Calculated properties

Within DD-PBE0 on r2SCAN geometries, an Mo atom dissolved interstitially in amorphous ZrO2 (charge state q = 0, lowest-energy site per supercell, averaged over supercells) (remark: not checked against measurements; a learned potential made the glass; an electronic state is unsure) is found to have an insertion energy relative to an isolated Mo atom of -2.28 eV.

Within r²SCAN, a Pt dopant on an Os site (Pt_Os) in Al1 Os1 [Pm-3m] (element-rich limits at μi = μi(pure element) or where a vacancy formation energy reaches zero, other compounds neglected) (remark: not checked against measurements) is found to have a dissolution energy of Pt from bulk Pt (Os-rich) of -1.70 eV and a dissolution energy of Pt from bulk Pt (Al-rich) of -2.59 eV.

Sc on Ta's site in Ta [Im-3m] was studied in optB86b-vdW on r2SCAN geometries (remark: not checked against measurements), where its heat of solution of Sc from bulk scandium equals 0.83 eV.

Within PBE0-D3(BJ) on r2SCAN+rVV10 geometries, one Ne atom in amorphous Ga2O3 network (lowest-energy interstitial site of one cell, centre 2.45 Å from the nearest pristine host atom, shortest contact with the host Ne···O 2.57 Å) (remark: not checked against measurements; a learned potential made the glass) is found to have an incorporation energy relative to the isolated gas species (negative if bound) of 0.21 eV.

A Sb dopant on a Pd site (Sb_Pd) in dipalladium silicide (Pd2Si) [P-62m] (lowest-energy inequivalent site, rich limits bounded by the elemental phases or spontaneous vacancy formation, competing compounds not considered) was studied in r²SCAN (remark: not checked against measurements), where its dissolution energy of Sb from bulk Sb (Pd-rich) equals 1.96 eV and its dissolution energy of Sb from bulk Sb (Si-rich) equals 0.92 eV.

Bi on Ti's site in TiAl3 [I4/mmm] was studied in optB86b-vdW on r2SCAN geometries (remark: not checked against measurements), where its Bi impurity formation energy, referenced to bulk Bi and bulk Ti equals 3.87 eV.

Within PBEsol on r2SCAN geometries, an interstitial Ag atom (Ag_i) in vanadium aluminium carbide (V2AlC) [P6_3/mmc] (remark: not checked against measurements) is found to have a heat of solution of Ag from bulk silver of 3.73 eV.

an extra W atom in amorphous GeS2 (charge 0, mean over cells' lowest sites) was studied in HSE06 on r2SCAN geometries (remark: not checked against measurements; a learned potential made the glass; the guest binds to a flaw of the glass in some cells), where its insertion energy relative to an isolated W atom equals -8.48 eV.

Within r2SCAN+rVV10, one H2O molecule in amorphous In2O3 network (lowest-energy interstitial site of one cell, centre 2.3 Å from the nearest pristine host atom, shortest contact with the host H···O 1.50 Å) (remark: not checked against measurements; a learned potential made the glass; for the intact gas, which may also react with the glass; the energy may include a settling of the glass) is found to have an incorporation energy relative to the isolated gas species (negative if bound) of -1.27 eV and a ZPE correction to the solution energy of 0.10 eV.

Ni on Al's site in Ru2Al3 [I4/mmm] (the lowest of the inequivalent sites, rich limits set by the pure elements or spontaneous vacancies, ignoring other compounds) was studied in RPBE on r2SCAN geometries (remark: not checked against measurements), where its dissolution energy of Ni from bulk Ni (Ru-rich) equals 0.41 eV and its dissolution energy of Ni from bulk Ni (Al-rich) equals 1.53 eV.

Within r²SCAN, an Au atom dissolved interstitially in amorphous Si3N4 (charge +2, Fermi level at the gap centre, ⟨lowest-energy site⟩ averaged over the simulation cells) (remark: not checked against measurements; a learned potential made the glass; charge or spin leaves the guest in some cells; the guest binds to a flaw of the glass in some cells) is found to have an insertion energy relative to bulk Au of 4.28 eV and an insertion energy relative to an isolated Au atom of 0.85 eV.

Within r²SCAN, a Pd dopant on a N site (Pd_N) in divanadium nitride (V2N) [P-31m] (most stable of the symmetry-inequivalent sites) (remark: not checked against measurements) is found to have a solution energy of Pd relative to bulk Pd and N2 of 6.98 eV.

an W atom dissolved interstitially in amorphous LaAlO3 (charge +3, Fermi level at the gap centre, ⟨lowest-energy site⟩ averaged over the simulation cells) was studied in DD-PBE0 on r2SCAN geometries (remark: not checked against measurements; a learned potential made the glass), where its insertion energy relative to an isolated W atom equals -6.17 eV.

Within PBEsol on r2SCAN geometries, an interstitial Ge atom (Ge_i) in niobium subnitride (Nb2N) [P-31m] (remark: not checked against measurements; a lower, disordered structure isn't counted; it pushes an atom of N off its site) is found to have a heat of solution of Ge from bulk germanium of 4.12 eV.

Within PBEsol on r2SCAN geometries, a Li dopant on a Ni site (Li_Ni) in nickel disilicide (NiSi2) [Fm-3m] (element-rich limits at μi = μi(pure element) or where a vacancy formation energy reaches zero, other compounds neglected) (remark: not checked against measurements) is found to have a dissolution energy of Li from bulk Li (Ni-rich) of 2.61 eV and a dissolution energy of Li from bulk Li (Si-rich) of 1.25 eV.

Within RPBE on rescaled r2SCAN geometries, the bound O–vacancy pair, with the vacancy on the Nb site, in niobium(IV) carbide (NbC) [Fm-3m] (O with 5 Nb in its first shell, host C relaxed away from lattice positions, Nb vacancy formation included, H2O dissociating into dissolved O and free H2, elemental Nb reference) (remark: not checked against measurements; the defect's cell may have distorted, which slightly raises its energy) is found to have a heat of solution without zero-point correction of 4.76 eV and a dissolution energy with r2SCAN zero-point correction of 4.53 eV.